First-principles data

At the rVV10 level, tetragonal Se2W3 (I4/mmm) shows a volume of 19 Å³ per atom.